Relaxed structures from a DFT study of a free-standing (010) film of 6 cation layers cut from polar orthorhombic (Pca21) ZrO2; polar axis c, 2×1 cell, bare, doped with 2 Y for Zr and 1 O vacancy per 54 Å² cell

They can include metastable forms, forms that only their symmetry keeps from distorting, and reference structures, such as a clean host or a free molecule. Many lattices were held, and may come from another functional. Learned potentials proposed many of the starting structures, and made any amorphous part.

A film (47 O, 2 Y and 22 Zr atoms), relaxed in r2SCAN+rVV10:
71
Lattice="10.1693 0 0 0 5.2732 0 0 0 28.8" pbc="T T F"
O 10.118 4.415 7.019
O 7.252 4.462 6.986
O 5 1.426 7.185
O 2.177 1.507 7.333
Zr 8.605 3.497 7.985
Zr 1.184 0.065 8.226
Zr 6.251 0.339 8.241
Zr 3.717 2.268 8.4
O 7.431 1.973 8.852
O 2.493 3.93 9.12
O 5.09 3.921 9.137
O 10.135 1.169 9.488
O 10.077 3.781 9.484
O 7.663 4.582 9.554
O 2.535 1.184 9.821
O 5.054 1.307 9.833
Zr 1.203 2.644 10.578
Zr 6.428 2.891 10.566
Zr 3.781 4.988 10.642
Zr 9.217 5.173 10.858
O 3.091 3.218 11.584
O 8.225 3.257 11.624
O 5.579 4.49 11.648
O 0.695 4.338 11.771
O 0.37 1.616 12.16
O 8.072 0.659 12.33
O 3.163 0.605 12.416
O 5.711 1.934 12.362
Zr 6.307 0.131 13.327
Zr 3.871 2.42 13.294
Zr 8.846 2.408 13.348
Zr 1.337 0.095 13.423
O 0.013 3.776 14.308
O 2.57 3.968 14.348
O 7.621 3.993 14.311
O 5.091 3.816 14.366
O 0.011 1.18 14.692
O 5.092 1.181 14.743
O 7.626 1.34 14.73
O 2.559 1.362 14.726
Zr 6.353 2.749 15.711
Zr 1.29 2.753 15.703
Zr 3.83 5.047 15.734
Zr 8.898 5.042 15.679
O 8.24 3.249 16.642
O 0.632 4.563 16.624
O 3.149 3.261 16.702
O 5.667 4.516 16.745
O 3.134 0.646 17.443
O 8.215 0.605 17.409
O 0.574 1.907 17.437
O 5.682 1.89 17.455
Zr 1.232 0.154 18.386
Zr 3.819 2.416 18.441
Zr 8.88 2.377 18.361
Zr 6.321 0.125 18.468
O 10.127 3.917 19.243
O 2.45 3.946 19.292
O 7.64 3.864 19.28
O 5.043 3.887 19.481
O 5.083 1.207 19.838
O 7.677 1.319 19.776
O 2.493 1.36 19.782
O 0.009 1.189 19.958
Zr 1.243 2.882 20.681
Zr 8.82 4.922 20.688
Y 6.411 2.766 20.772
Y 3.677 5.045 20.756
O 7.147 4.558 21.737
O 2.796 3.387 21.814
O 10.008 3.782 21.803

A film (47 O, 2 Y and 22 Zr atoms), relaxed in r2SCAN+rVV10:
71
Lattice="10.1693 0 0 0 5.2732 0 0 0 28.9" pbc="T T F"
O 7.15 4.407 6.982
O 10.014 4.364 7.019
O 4.902 1.378 7.18
O 2.074 1.453 7.328
Zr 8.503 3.443 7.983
Zr 1.082 0.013 8.224
Zr 6.149 0.287 8.235
Zr 3.615 2.216 8.394
O 7.332 1.917 8.85
O 2.39 3.878 9.115
O 4.988 3.869 9.128
O 10.034 1.112 9.493
O 9.976 3.725 9.484
O 7.562 4.528 9.55
O 2.433 1.132 9.816
O 4.95 1.255 9.823
Zr 1.101 2.59 10.578
Zr 6.325 2.838 10.56
Zr 3.679 4.937 10.634
Zr 9.112 5.115 10.858
O 2.989 3.166 11.573
O 8.12 3.206 11.631
O 5.483 4.442 11.634
O 0.581 4.277 11.781
O 0.276 1.567 12.169
O 7.978 0.613 12.331
O 5.608 1.878 12.345
O 3.056 0.55 12.407
Zr 6.213 0.081 13.314
Zr 3.766 2.365 13.283
Zr 1.233 0.042 13.426
Zr 8.758 2.361 13.353
O 10.088 3.725 14.338
O 4.993 3.768 14.325
O 2.469 3.914 14.339
O 7.531 3.944 14.311
O 4.995 1.138 14.72
O 10.088 1.123 14.712
O 2.459 1.308 14.718
O 7.536 1.29 14.73
Zr 1.203 2.694 15.716
Zr 6.259 2.709 15.685
Zr 3.744 4.989 15.708
Zr 8.796 4.991 15.699
O 3.079 3.198 16.668
O 8.147 3.207 16.663
O 0.53 4.51 16.672
O 5.596 4.484 16.669
O 3.028 0.585 17.422
O 8.136 0.574 17.431
O 5.6 1.837 17.429
O 0.496 1.882 17.467
Zr 1.164 0.111 18.383
Zr 6.212 0.064 18.445
Zr 3.775 2.341 18.402
Zr 8.725 2.328 18.412
O 2.428 3.843 19.235
O 4.964 3.842 19.326
O 7.459 3.852 19.29
O 10.014 3.863 19.351
O 7.498 1.241 19.818
O 2.471 1.324 19.811
O 5.008 1.128 19.889
O 10.078 1.186 19.851
Zr 1.182 2.771 20.436
Zr 6.23 2.777 20.732
Y 8.715 4.952 20.801
Y 3.625 4.863 20.911
O 7.81 3.335 21.822
O 1.585 4.081 21.77
O 4.83 3.443 21.918

A film (47 O, 2 Y and 22 Zr atoms), relaxed in r2SCAN+rVV10:
71
Lattice="10.1693 0 0 0 5.2732 0 0 0 29" pbc="T T F"
O 7.225 4.444 6.982
O 10.09 4.399 7.017
O 4.975 1.411 7.182
O 2.15 1.491 7.327
Zr 8.577 3.482 7.983
Zr 1.157 0.05 8.222
Zr 6.225 0.323 8.237
Zr 3.69 2.251 8.395
O 7.404 1.956 8.849
O 2.466 3.915 9.117
O 5.062 3.903 9.133
O 10.108 1.151 9.484
O 10.052 3.765 9.483
O 7.636 4.565 9.551
O 2.508 1.169 9.816
O 5.026 1.289 9.828
Zr 1.174 2.625 10.577
Zr 6.401 2.87 10.563
Zr 3.752 4.971 10.636
Zr 9.191 5.154 10.858
O 3.054 3.206 11.585
O 8.195 3.242 11.625
O 5.547 4.469 11.643
O 0.651 4.305 11.788
O 0.339 1.588 12.151
O 8.037 0.651 12.313
O 3.13 0.59 12.408
O 5.681 1.916 12.356
Zr 6.284 0.105 13.317
Zr 3.846 2.408 13.29
Zr 8.833 2.385 13.342
Zr 1.319 0.072 13.423
O 10.163 3.742 14.335
O 7.611 3.979 14.298
O 5.064 3.799 14.365
O 2.549 3.962 14.365
O 5.068 1.148 14.723
O 10.163 1.144 14.686
O 7.615 1.31 14.723
O 2.537 1.365 14.721
Zr 1.262 2.722 15.741
Zr 6.341 2.709 15.675
Zr 3.787 5.046 15.738
Zr 8.892 5.005 15.679
O 8.206 3.239 16.653
O 0.6 4.554 16.653
O 3.061 3.298 16.763
O 5.552 4.447 16.781
O 8.173 0.576 17.42
O 3.06 0.692 17.419
O 0.529 1.889 17.447
O 5.689 1.877 17.37
Zr 1.264 0.131 18.386
Zr 8.773 2.319 18.411
Zr 3.898 2.44 18.422
Zr 6.402 5.23 18.421
O 10.07 3.864 19.216
O 7.56 3.749 19.299
O 5.085 1.031 19.509
O 2.494 4.038 19.491
O 5.03 3.735 19.719
O 10.165 1.185 19.841
O 7.596 1.21 19.941
O 2.605 1.443 19.873
Zr 1.137 2.822 20.423
Y 3.927 0.052 20.944
Zr 6.249 2.515 20.885
Y 8.811 4.814 20.923
O 0.457 3.847 21.879
O 4.905 1.621 22.018
O 7.215 3.813 21.953

A film (47 O, 2 Y and 22 Zr atoms), relaxed in r2SCAN+rVV10:
71
Lattice="10.1693 0 0 0 5.2732 0 0 0 29" pbc="T T F"
O 7.196 4.434 7.002
O 10.062 4.392 7.039
O 4.949 1.405 7.201
O 2.124 1.482 7.347
Zr 8.549 3.473 8.004
Zr 1.131 0.042 8.241
Zr 6.198 0.315 8.257
Zr 3.664 2.243 8.416
O 7.378 1.947 8.872
O 2.439 3.906 9.137
O 5.035 3.894 9.153
O 10.083 1.144 9.505
O 10.027 3.757 9.505
O 7.611 4.558 9.568
O 2.481 1.159 9.836
O 4.998 1.28 9.846
Zr 1.15 2.619 10.596
Zr 6.372 2.862 10.586
Zr 3.726 4.962 10.656
Zr 9.163 5.148 10.877
O 3.031 3.195 11.599
O 8.16 3.25 11.653
O 5.524 4.469 11.656
O 0.614 4.29 11.819
O 0.315 1.582 12.174
O 8.009 0.662 12.322
O 3.089 0.578 12.431
O 5.647 1.91 12.372
Zr 6.271 0.099 13.329
Zr 3.801 2.381 13.31
Zr 8.815 2.392 13.363
Zr 1.278 0.069 13.453
O 7.592 3.987 14.338
O 5.03 3.785 14.359
O 10.128 3.757 14.375
O 2.508 3.93 14.367
O 5.039 1.13 14.726
O 10.133 1.154 14.709
O 7.601 1.316 14.737
O 2.502 1.335 14.771
Zr 6.338 2.716 15.648
Zr 3.746 5.015 15.712
Zr 1.187 2.736 15.79
Zr 8.905 5.021 15.768
O 8.159 3.252 16.702
O 0.57 4.539 16.74
O 2.984 3.264 16.76
O 5.515 4.381 16.769
O 5.682 1.763 17.317
O 3.059 0.549 17.47
O 8.141 0.595 17.478
O 0.449 1.836 17.47
Zr 3.907 2.345 18.282
Zr 6.32 5.257 18.39
Zr 8.779 2.356 18.455
Zr 1.283 0.244 18.59
O 7.54 3.832 19.335
O 10.113 3.918 19.277
O 4.878 3.755 19.476
O 5.038 1.05 19.573
O 2.459 1.828 19.618
O 7.515 1.368 19.915
O 10.097 1.25 19.958
O 2.253 4.551 20.349
Zr 6.076 2.655 20.743
Zr 1.022 2.969 20.664
Y 8.61 4.953 20.913
Y 4.231 5.261 21.212
O 6.406 4.433 21.654
O 4.739 1.939 21.992
O 9.917 3.587 21.998

A film (47 O, 2 Y and 22 Zr atoms), relaxed in r2SCAN+rVV10:
71
Lattice="10.1693 0 0 0 5.2732 0 0 0 29" pbc="T T F"
O 7.24 4.422 6.999
O 10.107 4.371 7.028
O 4.995 1.392 7.2
O 2.172 1.463 7.343
Zr 8.593 3.457 7.998
Zr 1.174 0.022 8.232
Zr 6.242 0.3 8.256
Zr 3.708 2.226 8.414
O 7.419 1.934 8.87
O 2.483 3.888 9.13
O 5.08 3.88 9.155
O 10.123 1.133 9.485
O 10.065 3.746 9.494
O 7.653 4.545 9.566
O 2.524 1.142 9.834
O 5.043 1.265 9.848
Zr 1.19 2.603 10.585
Zr 6.417 2.85 10.582
Zr 3.769 4.947 10.655
Zr 9.211 5.142 10.867
O 3.076 3.177 11.6
O 8.209 3.229 11.638
O 5.562 4.445 11.67
O 0.685 4.295 11.779
O 0.351 1.566 12.152
O 8.049 0.627 12.325
O 3.159 0.563 12.432
O 5.698 1.895 12.379
Zr 6.304 0.091 13.339
Zr 3.863 2.383 13.306
Zr 1.33 0.044 13.431
Zr 8.839 2.373 13.352
O 0 3.727 14.306
O 7.614 3.974 14.34
O 5.094 3.764 14.402
O 2.563 3.922 14.37
O 10.166 1.127 14.673
O 2.549 1.335 14.732
O 7.622 1.317 14.729
O 5.096 1.137 14.772
Zr 1.243 2.697 15.713
Zr 6.371 2.713 15.727
Zr 3.816 5.022 15.73
Zr 8.892 5.021 15.719
O 0.602 4.511 16.618
O 8.228 3.217 16.657
O 3.002 3.278 16.812
O 5.583 4.415 16.849
O 3.172 0.593 17.402
O 8.125 0.574 17.411
O 0.49 1.782 17.383
O 5.676 1.857 17.487
Zr 1.319 0.082 18.358
Zr 8.877 2.334 18.377
Zr 3.928 2.567 18.436
Zr 6.284 0.106 18.53
O 10.123 3.843 19.19
O 7.626 3.849 19.286
O 2.492 1.538 19.459
O 5.02 3.982 19.629
O 2.436 4.108 19.725
O 7.694 1.279 19.844
O 0.062 1.173 19.948
O 5.069 1.288 19.909
Zr 8.932 4.893 20.661
Zr 1.267 2.719 20.785
Y 6.451 2.822 20.81
Y 3.518 0.279 20.929
O 0.187 4.046 21.798
O 7.419 4.409 21.851
O 2.599 1.912 22.001

A film (47 O, 2 Y and 22 Zr atoms), relaxed in r2SCAN+rVV10:
71
Lattice="10.1693 0 0 0 5.2732 0 0 0 29" pbc="T T F"
O 7.21 4.497 6.99
O 10.079 4.478 7.047
O 4.973 1.493 7.183
O 2.144 1.559 7.336
Zr 8.567 3.556 8.006
Zr 1.151 0.128 8.243
Zr 6.211 0.386 8.237
Zr 3.683 2.326 8.399
O 7.393 2.023 8.856
O 2.461 3.998 9.142
O 5.047 3.971 9.139
O 10.105 1.219 9.511
O 10.059 3.826 9.522
O 7.636 4.642 9.553
O 2.493 1.258 9.833
O 5.003 1.344 9.814
Zr 1.166 2.691 10.634
Zr 6.389 2.929 10.552
Zr 3.711 5.05 10.647
Zr 9.21 5.216 10.88
O 3.024 3.297 11.619
O 5.48 4.533 11.638
O 8.15 3.379 11.665
O 0.613 4.351 11.881
O 7.994 0.815 12.222
O 0.314 1.64 12.189
O 5.636 2.021 12.291
O 3.036 0.694 12.436
Zr 6.354 0.122 13.215
Zr 3.841 2.451 13.3
Zr 8.815 2.455 13.362
Zr 1.308 0.136 13.521
O 7.584 4.013 14.258
O 10.137 3.802 14.416
O 5.073 1.075 14.461
O 2.551 4.012 14.455
O 5.047 3.782 14.556
O 10.127 1.182 14.746
O 7.571 1.363 14.675
O 2.573 1.428 14.898
Zr 8.739 4.994 15.721
Zr 6.225 2.581 15.777
Zr 1.234 2.849 15.802
Zr 3.977 5.172 15.788
O 7.837 3.352 16.696
O 4.742 1.589 16.82
O 0.079 4.256 16.952
O 2.628 4.132 17.101
O 5.358 4.232 17.156
O 7.787 0.743 17.282
O 0.814 1.59 17.341
Y 9.045 2.346 18.305
Y 3.995 2.922 18.495
Zr 1.303 5.172 18.564
Zr 6.545 5.189 18.692
O 2.728 1.3 19.271
O 5.311 1.377 19.415
O 7.748 3.729 19.439
O 0.13 3.713 19.469
O 0.176 0.991 20.012
O 2.612 4.052 20.004
O 7.76 1.029 20.136
O 5.253 4.049 20.083
Zr 3.936 0.429 20.816
Zr 1.385 2.536 20.874
Zr 9.05 4.633 20.916
Zr 6.507 2.511 20.978
O 2.527 1.302 21.892
O 5.308 1.332 21.973
O 0.288 3.7 21.999
O 7.648 3.737 22.01

A film (47 O, 2 Y and 22 Zr atoms), relaxed in r2SCAN+rVV10:
71
Lattice="10.1693 0 0 0 5.2732 0 0 0 29.1" pbc="T T F"
O 7.255 4.464 7.018
O 10.141 4.402 7.085
O 5.014 1.473 7.202
O 2.21 1.517 7.34
Zr 8.602 3.525 8.05
Zr 1.186 0.123 8.249
Zr 6.241 0.357 8.263
Zr 3.729 2.3 8.424
O 7.394 2.015 8.889
O 5.068 3.932 9.191
O 2.474 3.972 9.186
O 10.113 1.291 9.429
O 10.079 3.9 9.602
O 7.663 4.622 9.557
O 5.009 1.302 9.823
O 2.494 1.25 9.865
Zr 1.195 2.706 10.648
Zr 6.416 2.909 10.623
Zr 3.722 5.032 10.689
Zr 9.205 0.067 10.865
O 2.92 3.334 11.73
O 5.422 4.534 11.706
O 7.832 1.317 11.766
O 7.912 3.863 11.875
O 0.364 4.238 12.046
O 0.242 1.565 12.107
O 5.496 2.02 12.275
O 2.958 0.693 12.455
Zr 6.567 0.258 13.039
Zr 8.912 2.733 13.267
Zr 3.853 2.388 13.389
Zr 1.325 0.064 13.537
O 7.803 4.386 14.27
O 7.609 1.726 14.419
O 5.175 0.866 14.477
O 0.066 3.769 14.542
O 2.598 3.942 14.491
O 0.016 1.174 14.681
O 5.102 3.546 14.67
O 2.634 1.323 14.988
Zr 4.042 5.001 15.765
Zr 8.875 5.097 15.801
Zr 6.276 2.415 15.929
Zr 1.276 2.721 15.858
O 7.695 3.611 16.807
O 7.718 1.012 17.037
O 4.787 1.357 16.953
O 0.051 4.096 17.028
O 2.61 3.865 17.176
O 5.169 3.922 17.227
O 0.636 1.393 17.279
Y 9.015 2.39 18.31
Y 6.54 5.123 18.535
Zr 4 2.838 18.592
Zr 1.283 5.091 18.564
O 2.742 1.278 19.136
O 5.251 1.453 19.477
O 0.143 3.675 19.505
O 7.772 3.651 19.549
O 2.654 3.951 19.923
O 0.217 0.937 20.014
O 5.169 3.944 20.057
O 7.8 1.016 20.175
Zr 4.012 0.386 20.818
Zr 1.358 2.493 20.875
Zr 6.545 2.453 21.005
Zr 8.991 4.601 20.953
O 2.569 1.258 21.826
O 5.38 1.177 21.995
O 0.275 3.625 22.015
O 7.613 3.718 22.082

A film (47 O, 2 Y and 22 Zr atoms), relaxed in r2SCAN+rVV10:
71
Lattice="10.1693 0 0 0 5.2732 0 0 0 29.1" pbc="T T F"
O 7.204 4.47 7.009
O 10.081 4.432 7.053
O 4.982 1.476 7.203
O 2.16 1.523 7.337
Zr 8.563 3.527 8.024
Zr 1.148 0.104 8.239
Zr 6.211 0.361 8.264
Zr 3.684 2.298 8.415
O 7.383 2.005 8.897
O 5.044 3.942 9.175
O 2.453 3.969 9.156
O 10.094 1.228 9.469
O 10.046 3.834 9.536
O 7.631 4.625 9.558
O 2.481 1.233 9.844
O 4.993 1.316 9.835
Zr 1.161 2.684 10.625
Zr 6.376 2.911 10.586
Zr 3.7 5.027 10.673
Zr 9.196 5.25 10.874
O 2.99 3.287 11.661
O 8.081 3.494 11.723
O 5.455 4.52 11.679
O 0.553 4.316 11.894
O 7.923 0.936 12.115
O 0.276 1.605 12.14
O 5.576 2.011 12.321
O 3.012 0.68 12.446
Zr 6.39 0.148 13.201
Zr 3.828 2.419 13.344
Zr 8.83 2.519 13.337
Zr 1.294 0.09 13.507
O 7.655 4.134 14.294
O 0 3.779 14.424
O 5.074 0.985 14.519
O 2.566 3.984 14.457
O 7.553 1.507 14.614
O 5.064 3.693 14.631
O 10.086 1.142 14.669
O 2.536 1.359 14.914
Zr 8.752 5.068 15.735
Zr 1.206 2.776 15.832
Zr 3.925 5.087 15.776
Zr 6.201 2.506 15.895
O 4.591 1.636 16.852
O 7.586 3.613 16.892
O 10.111 4.121 16.94
O 7.596 0.949 17.124
O 2.62 3.838 17.107
O 0.579 1.509 17.245
O 5.159 4.226 17.267
Y 8.994 2.395 18.291
Zr 4.018 2.882 18.554
Y 1.298 5.115 18.559
Zr 6.632 5.102 18.594
O 2.777 1.408 19.258
O 5.32 1.384 19.306
O 7.805 3.768 19.495
O 0.138 3.567 19.579
O 7.797 1.034 19.962
O 2.77 3.967 20
O 5.295 3.955 19.958
O 0.218 0.931 20.266
Zr 4.002 0.396 20.76
Zr 1.438 2.475 20.937
Zr 6.598 2.458 20.918
Zr 9.171 4.58 20.998
O 5.46 1.174 21.877
O 2.673 1.25 21.897
O 7.71 3.622 22.026
O 0.396 3.674 22.091

A film (47 O, 2 Y and 22 Zr atoms), relaxed in r2SCAN+rVV10:
71
Lattice="10.1693 0 0 0 5.2732 0 0 0 29.2" pbc="T T F"
O 5.089 0.959 7.034
O 0.171 3.929 7.001
O 7.543 4.044 7.016
O 2.312 1.222 7.101
Zr 8.861 3.09 8.103
Zr 1.265 5.154 8.071
Zr 6.377 5.189 8.09
Zr 3.831 1.931 8.191
O 7.48 1.582 8.66
O 5.153 3.558 8.939
O 2.555 3.654 8.981
O 0.013 1.28 9.141
O 0.039 3.935 9.5
O 5.119 0.945 9.642
O 2.582 0.922 9.652
O 7.73 4.161 9.668
Zr 6.476 2.439 10.404
Zr 1.288 2.518 10.387
Zr 3.875 4.69 10.484
Zr 9.211 5.205 10.814
O 8.251 1.776 11.304
O 3.031 2.965 11.464
O 5.567 3.974 11.539
O 0.446 1.293 11.949
O 0.514 3.942 11.856
O 5.735 1.355 12.089
O 3.193 0.261 12.234
O 8.2 4.355 12.438
Zr 4.074 2.137 13.003
Zr 9.232 2.566 13.067
Zr 6.412 5.02 13.254
Zr 1.447 5.252 13.371
O 7.734 1.536 14.128
O 5.241 3.474 14.062
O 2.626 1.502 14.385
O 0.037 3.947 14.356
O 5.173 0.878 14.524
O 0.133 1.301 14.534
O 2.555 4.101 14.686
O 7.449 4.241 15.151
Zr 6.347 2.481 15.536
Zr 9.048 0.126 15.739
Zr 3.731 0.084 15.851
Zr 1.278 2.765 15.871
O 5.114 4.054 16.749
O 9.841 3.814 16.797
O 2.606 1.399 16.943
O 7.728 1.429 16.866
O 5.091 1.528 16.897
O 0.093 1.296 17.148
O 2.469 3.999 17.255
Zr 3.954 2.743 18.152
Y 6.225 0.139 18.277
Zr 9.048 2.463 18.423
Y 1.45 0.251 18.621
O 7.747 3.965 18.875
O 4.869 1.359 19.443
O 0.044 3.94 19.365
O 4.991 3.925 19.464
O 2.5 2.052 19.569
O 7.584 1.413 19.709
O 10.096 1.418 19.975
Zr 6.233 2.763 20.618
O 2.431 4.654 20.554
Zr 8.789 5.002 20.566
Zr 1.163 3.093 21.029
Zr 3.559 1.005 21.11
O 7.177 4.276 21.455
O 9.966 4.202 21.925
O 5.177 1.85 21.963
O 2.242 1.932 22.199

A film (47 O, 2 Y and 22 Zr atoms), relaxed in r2SCAN+rVV10:
71
Lattice="10.1693 0 0 0 5.2732 0 0 0 29.1" pbc="T T F"
O 2.515 0.87 7.03
O 5.375 0.887 7.02
O 0.227 3.748 7.197
O 7.693 3.815 7.212
Zr 3.942 1.8 8.057
Zr 1.417 4.957 8.152
Zr 6.47 5.003 8.162
Zr 9.024 2.966 8.393
O 5.297 3.392 8.822
O 2.603 3.39 8.864
O 0.153 1.276 9.115
O 7.707 1.321 9.1
O 2.687 0.864 9.586
O 5.171 0.866 9.576
O 0.197 3.981 9.822
O 7.737 3.988 9.85
Zr 1.574 2.415 10.472
Zr 6.266 2.463 10.461
Zr 9.022 0.261 10.594
Zr 3.918 5.248 11
O 5.503 4.051 11.587
O 2.605 3.743 11.727
O 7.662 1.511 11.804
O 0.086 1.631 11.8
O 5.032 1.474 12.005
O 2.599 1.163 12.072
O 9.246 4.364 12.234
Y 6.406 0.067 13.238
Y 1.114 5.201 13.203
Zr 8.951 2.499 13.345
Zr 3.709 2.416 13.448
O 7.666 3.916 14.346
O 5.077 3.747 14.362
O 2.563 3.941 14.386
O 0.022 3.678 14.492
O 5.02 1.178 14.647
O 10.106 1.181 14.594
O 7.656 1.316 14.611
O 2.517 1.316 14.714
Zr 6.412 2.673 15.609
Zr 3.761 5.034 15.713
Zr 1.244 2.68 15.802
Zr 8.955 5.023 15.774
O 8.173 3.225 16.689
O 0.574 4.548 16.745
O 2.931 3.332 16.811
O 5.413 4.191 16.903
O 5.706 1.615 17.229
O 3.071 0.647 17.391
O 0.433 1.804 17.428
O 8.121 0.564 17.452
Zr 4.119 2.497 18.197
Zr 8.822 2.321 18.431
Zr 1.314 0.201 18.513
Zr 6.267 5.233 18.467
O 7.595 3.795 19.264
O 10.107 3.893 19.252
O 2.561 1.898 19.514
O 4.977 1.097 19.561
O 5.033 3.761 19.576
O 10.153 1.235 19.938
O 7.556 1.257 19.94
O 2.327 4.558 20.205
Zr 8.782 4.863 20.685
Zr 6.251 2.664 20.841
Zr 1.146 2.923 20.83
Zr 3.502 0.813 21.07
O 7.246 4.092 21.753
O 10.075 4.02 21.89
O 5.014 1.729 22.036
O 2.149 1.768 22.08

A film (47 O, 2 Y and 22 Zr atoms), relaxed in r2SCAN+rVV10:
71
Lattice="10.1693 0 0 0 5.2732 0 0 0 29.1" pbc="T T F"
O 2.35 0.926 7.023
O 5.207 0.921 7.031
O 7.495 3.808 7.196
O 0.033 3.854 7.197
Zr 3.778 1.845 8.06
Zr 1.254 5.036 8.157
Zr 6.304 5.012 8.154
Zr 8.866 3.013 8.381
O 2.424 3.43 8.809
O 5.117 3.438 8.867
O 7.566 1.332 9.097
O 0.012 1.357 9.105
O 2.551 0.913 9.583
O 5.034 0.909 9.591
O 7.533 4.036 9.824
O 10.157 4.025 9.828
Zr 1.452 2.507 10.459
Zr 6.147 2.47 10.47
Zr 8.875 0.31 10.578
Zr 3.8 0.021 11.009
O 2.214 4.083 11.559
O 5.173 3.858 11.725
O 0.054 1.572 11.816
O 7.632 1.646 11.772
O 2.67 1.481 12.038
O 5.115 1.268 12.067
O 8.726 4.395 12.222
Y 6.587 5.226 13.177
Y 1.308 0.087 13.256
Zr 8.973 2.554 13.318
Zr 3.996 2.375 13.503
O 0.16 3.758 14.327
O 2.76 3.938 14.297
O 5.279 3.701 14.444
O 7.773 1.319 14.534
O 7.785 3.94 14.509
O 0.049 1.271 14.646
O 5.197 1.129 14.698
O 2.676 1.284 14.713
Zr 6.601 2.626 15.683
Zr 1.352 2.709 15.725
Zr 3.923 4.987 15.718
Zr 9.106 5.041 15.771
O 3.103 3.249 16.74
O 8.401 3.18 16.709
O 0.756 4.533 16.676
O 5.566 4.147 16.959
O 5.87 1.587 17.285
O 8.27 0.544 17.443
O 3.265 0.574 17.424
O 0.626 1.792 17.403
Zr 4.27 2.49 18.2
Zr 9.008 2.299 18.442
Zr 1.487 0.2 18.493
Zr 6.413 5.208 18.507
O 0.11 3.891 19.228
O 7.761 3.765 19.268
O 2.715 1.887 19.504
O 5.127 1.094 19.587
O 5.185 3.745 19.609
O 0.152 1.225 19.93
O 7.717 1.229 19.95
O 2.49 4.552 20.202
Zr 8.942 4.844 20.68
Zr 1.314 2.919 20.819
Zr 6.41 2.637 20.858
Zr 3.662 0.799 21.078
O 7.414 4.072 21.755
O 0.072 4.012 21.881
O 5.18 1.699 22.057
O 2.316 1.776 22.077

A film (47 O, 2 Y and 22 Zr atoms), relaxed in r2SCAN+rVV10:
71
Lattice="10.1693 0 0 0 5.2732 0 0 0 29.2" pbc="T T F"
O 5.513 0.848 7.023
O 2.626 0.946 7.122
O 7.942 3.938 7.305
O 0.511 3.745 7.475
Zr 4.175 1.833 8.027
Zr 6.62 5.024 8.248
Zr 1.514 5.169 8.362
Zr 9.152 3.041 8.57
O 5.432 3.376 8.746
O 7.788 1.386 9.19
O 0.229 1.361 9.3
O 2.812 3.967 9.431
O 5.238 0.845 9.586
O 2.824 1.318 9.637
O 7.764 4.043 9.956
O 0.218 4.081 10.02
Zr 6.254 2.479 10.548
Zr 1.607 2.557 10.688
Zr 9.031 0.332 10.754
Zr 3.803 5.232 10.945
O 5.44 4.108 11.558
O 7.616 1.572 11.889
O 4.968 1.533 12.021
O 0.057 1.738 11.961
O 2.606 3.756 12.036
O 2.532 1.126 12.111
O 9.183 4.456 12.383
Y 6.32 0.087 13.272
Y 1.093 5.259 13.387
Zr 3.655 2.451 13.511
Zr 8.899 2.538 13.477
O 5.023 3.748 14.414
O 7.587 3.947 14.436
O 10.139 3.707 14.612
O 2.515 3.987 14.597
O 4.955 1.17 14.692
O 10.029 1.215 14.747
O 7.574 1.336 14.67
O 2.449 1.383 14.781
Zr 6.333 2.674 15.683
Zr 3.723 5.089 15.837
Zr 1.195 2.724 15.945
Zr 8.855 5.048 15.863
O 8.06 3.237 16.784
O 0.437 4.57 16.867
O 2.785 3.465 17.048
O 5.314 4.171 17.002
O 5.557 1.583 17.263
O 2.935 0.763 17.426
O 8.007 0.596 17.528
O 0.344 1.827 17.543
Zr 4.035 2.522 18.292
Zr 8.742 2.341 18.525
Zr 1.234 0.206 18.603
Zr 6.189 5.249 18.558
O 7.518 3.818 19.358
O 10.025 3.899 19.361
O 4.902 1.112 19.642
O 2.488 1.901 19.619
O 4.96 3.779 19.675
O 10.075 1.238 20.037
O 7.478 1.271 20.025
O 2.252 4.564 20.294
Zr 8.712 4.876 20.786
Zr 6.177 2.68 20.936
Zr 1.072 2.928 20.927
Zr 3.426 0.819 21.162
O 7.175 4.101 21.852
O 10.004 4.029 21.991
O 4.941 1.737 22.123
O 2.074 1.768 22.177

A film (47 O, 2 Y and 22 Zr atoms), relaxed in r2SCAN+rVV10:
71
Lattice="10.1693 0 0 0 5.2732 0 0 0 29" pbc="T T F"
O 2.113 0.829 7.015
O 5.013 0.905 7.104
O 9.885 3.916 7.339
O 7.152 3.761 7.538
Zr 3.462 1.815 7.992
Zr 1.035 5.008 8.273
Zr 6.155 5.214 8.386
Zr 8.682 3.054 8.634
O 2.261 3.378 8.767
O 10.045 1.39 9.237
O 7.421 1.397 9.332
O 4.892 4.032 9.506
O 2.415 0.832 9.589
O 4.814 1.388 9.586
O 10.12 4.053 9.993
O 7.485 4.11 10.087
Zr 1.422 2.474 10.573
Zr 6.051 2.573 10.701
Zr 8.824 0.347 10.815
Zr 3.874 0.008 10.943
O 2.33 4.044 11.684
O 0.062 1.619 11.943
O 5.145 1.175 12.005
O 2.685 1.515 12.011
O 7.614 1.751 11.988
O 5.103 3.822 12.123
O 8.819 4.497 12.436
Y 1.282 0.044 13.312
Y 6.499 0.049 13.407
Zr 3.837 2.682 13.444
Zr 8.929 2.509 13.532
O 5.155 1.582 14.517
O 0.118 3.739 14.453
O 2.622 1.293 14.58
O 7.68 3.822 14.586
O 2.691 3.954 14.577
O 0.055 1.234 14.777
O 7.764 1.227 14.799
O 5.183 4.123 14.869
Zr 3.976 0.263 15.849
Zr 1.38 2.622 15.819
Zr 9.03 4.978 15.847
Zr 6.425 2.676 15.886
O 3.226 2.187 16.811
O 8.313 3.166 16.844
O 0.677 4.395 16.791
O 5.726 0.909 16.861
O 0.579 1.687 17.496
O 8.267 0.51 17.596
O 5.671 3.613 17.558
O 3.174 4.793 17.586
Zr 1.349 0.025 18.545
Zr 8.981 2.263 18.542
Zr 3.885 3.03 18.54
Zr 6.437 0.012 18.587
O 5.168 1.542 19.388
O 2.646 1.563 19.416
O 7.737 3.727 19.435
O 0.091 3.773 19.351
O 2.603 4.137 20.049
O 0.106 1.097 20.069
O 7.684 1.162 20.068
O 5.193 4.217 20.102
Zr 8.983 4.73 20.847
Zr 3.899 0.577 20.856
Zr 1.356 2.623 20.919
Zr 6.438 2.687 20.945
O 0.197 3.835 21.945
O 2.464 1.404 21.974
O 5.275 1.474 21.968
O 7.559 3.911 21.985
